We ran r2SCAN+rVV10 on the rhombohedral MoB2(01-12)/cubic BaSnO3(100) interface (remark: this method failed a lab check: work of separation) and found that its separation work is 2.63 J m⁻². When a cubic NaBr(100)/zinc-blende ZnTe(110) stack is calculated with r2SCAN+rVV10 with HSE06 band edges, the ΔEv (film relative to the substrate) is -2.26 eV and the ΔEc (film relative to the substrate) is 1.05 eV. When In(101)/PdSe2 monolayer is calculated with r2SCAN+rVV10 with HSE06 band edges (remark: this method failed a lab check: a barrier's change between two contacts, against spectra), the Ec − EF at the interface is 0.554 eV and the EF − Ev at the interface is 1.69 eV. We ran r2SCAN+rVV10 with HSE06 band edges on Pm-3m LaAlO3(110) on Fd-3m Si(110) and found that its ΔEv (film relative to the substrate) is -4.34 eV and its ΔEc (film relative to the substrate) is -0.587 eV. Experiment gives the interface of Si with LaAlO3 a valence band offset of 3.2 eV (in size, film, XPS). Experiment gives the interface of Si with LaAlO3 (amorphous) a conduction band offset of 1.8 eV (LaAlO3's edge is the higher, film). We ran r2SCAN+rVV10 on Im-3m Nb(110) on P63mc AlN(10-10) (remark: this method failed a lab check: work of separation) and found that its separation work is 2.74 J m⁻². When Pm-3m FeCo(110) on Amm2 BaTiO3(010) is calculated with r2SCAN+rVV10 (remark: this method failed a lab check: work of separation), the separation work is 1.56 J m⁻². We ran r2SCAN+rVV10 with HSE06 band edges on a cubic ZnS(100)/monoclinic La2Si2O7(011) stack, coincidence cell 2 and found that its ΔEv (film relative to the substrate) is 2.14 eV and its ΔEc (film relative to the substrate) is -1.40 eV. When a rock-salt KF(100)/rhombohedral NaLuS2(10-14) stack is calculated with r2SCAN+rVV10 with HSE06 band edges, the ΔEv (film relative to the substrate) is -4.43 eV and the ΔEc (film relative to the substrate) is 0.721 eV. When Re/a-HfSiO4 is calculated with r2SCAN with HSE06 band edges (remark: a learned potential made the glass; doubtful), the EF − Ev at the interface is 4.34 eV. We ran r2SCAN+rVV10 on eta-Mn3N2 and found that its volume is 10.5 Å³/atom. We ran r2SCAN+rVV10 with HSE06 band edges on an orthorhombic CoGe2(110) contact on zinc-blende BeTe(110) (remark: this method failed a lab check: a barrier's change between two metals on one substrate) and found that its Ec − EF at the interface is 1.68 eV and its EF − Ev at the interface is 0.706 eV. We ran r2SCAN+rVV10 on Fm-3m SrS(100) on P4/nmm NaMgAs(001) and found that its separation work is 0.860 J m⁻², its minimum atom–atom distance between film and substrate is 2.63 Å and its potential step due to the interface dipole is 0.700 eV.